r2SCAN+rVV10 predicts that GdOBr in P4/nmm (at 600 K) has a wavenumber below which modes carry 50% of the heat in a polycrystal with 100 nm grains of 77 cm^-1 and a wavenumber below which modes carry 90% of the heat in a polycrystal with 100 nm grains of 427 cm^-1. r2SCAN meta-GGA gives Zn<sub>2</sub>SnO<sub>4</sub> (zinc orthostannate) in Cmmm (at 300 K) a wavenumber below which modes carry 50% of the heat in a polycrystal with 100 nm grains of 97 cm^-1 and a wavenumber below which modes carry 90% of the heat in a polycrystal with 100 nm grains of 253 cm^-1. r2SCAN meta-GGA gives Nb<sub>2</sub>O<sub>3</sub> (niobium(III) oxide) in C2/c (at 600 K) a wavenumber below which modes carry 50% of the heat in a polycrystal with 100 nm grains of 116 cm^-1 and a wavenumber below which modes carry 90% of the heat in a polycrystal with 100 nm grains of 241 cm^-1. r2SCAN+U predicts that LaMn<sub>2</sub>O<sub>5</sub> (lanthanum manganese oxide) in Pbam (at 300 K) has a wavenumber below which modes carry 50% of the heat in a polycrystal with 100 nm grains of 84 cm^-1 and a wavenumber below which modes carry 90% of the heat in a polycrystal with 100 nm grains of 252 cm^-1. r2SCAN meta-GGA gives γ-lithium metaborate (at 600 K) a wavenumber below which modes carry 50% of the heat in a polycrystal with 100 nm grains of 189 cm^-1 and a wavenumber below which modes carry 90% of the heat in a polycrystal with 100 nm grains of 611 cm^-1. r2SCAN+rVV10 predicts that AgBiP<sub>2</sub>S<sub>6</sub> in P-1 (at 300 K) has a wavenumber below which modes carry 50% of the heat in a polycrystal with 100 nm grains of 25 cm^-1 and a wavenumber below which modes carry 90% of the heat in a polycrystal with 100 nm grains of 135 cm^-1. r2SCAN meta-GGA predicts that MgP (magnesium phosphide) in P4<sub>2</sub>/mnm (at 600 K) has a wavenumber below which modes carry 50% of the heat in a polycrystal with 100 nm grains of 92 cm^-1 and a wavenumber below which modes carry 90% of the heat in a polycrystal with 100 nm grains of 236 cm^-1. r2SCAN meta-GGA predicts that EuPS<sub>3</sub> in P2<sub>1</sub>/c (at 600 K) has a wavenumber below which modes carry 50% of the heat in a polycrystal with 100 nm grains of 33 cm^-1 and a wavenumber below which modes carry 90% of the heat in a polycrystal with 100 nm grains of 59 cm^-1. r2SCAN meta-GGA gives Sr<sub>6</sub>CaZr(BO<sub>3</sub>)<sub>6</sub> in R-3 (at 300 K) a wavenumber below which modes carry 50% of the heat in a polycrystal with 100 nm grains of 51 cm^-1 and a wavenumber below which modes carry 90% of the heat in a polycrystal with 100 nm grains of 247 cm^-1. r2SCAN meta-GGA predicts that SrGaTaO<sub>5</sub> (strontium gallium tantalum oxide) in C2/c (at 300 K) has a wavenumber below which modes carry 50% of the heat in a polycrystal with 100 nm grains of 79 cm^-1 and a wavenumber below which modes carry 90% of the heat in a polycrystal with 100 nm grains of 326 cm^-1. r2SCAN meta-GGA gives scheelite-type CaZnF<sub>4</sub> (at 300 K) a wavenumber below which modes carry 50% of the heat in a polycrystal with 100 nm grains of 68 cm^-1 and a wavenumber below which modes carry 90% of the heat in a polycrystal with 100 nm grains of 248 cm^-1. r2SCAN meta-GGA gives Mg<sub>2</sub>GaPN<sub>4</sub> in Pmn2<sub>1</sub> (at 300 K) a wavenumber below which modes carry 50% of the heat in a polycrystal with 100 nm grains of 133 cm^-1 and a wavenumber below which modes carry 90% of the heat in a polycrystal with 100 nm grains of 309 cm^-1.